Simulation summary

GGA-PBEsol predicts that PtCuAl₅ intermetallic (space group Cm, #8) has a formation energy of -0.33 eV per atom.